Simulation summary

We ran LAK on r2SCAN geometries on an In atom (bonded to 5 O; 3.32 Å from the defect) at an O vacancy holding one H (charge -1; as H on metal; the missing O was bonded to 2 In and 1 Ga; nearest metals Zn at 1.7 Å, In at 2.0 Å, In at 2.5 Å, Zn at 3.0 Å and Ga at 3.5 Å) in amorphous InGaZnO4 (cooled at 270 K/ps) (remark: such values missed their lab check, which had only other elements; a learned potential made the glass; it may ionize in a larger cell; metals trap two of the electrons, and in HSE06 such forms are almost never as stable as charge +1) and found that its ¹¹⁵In quadrupolar coupling constant C_Q is 217 MHz.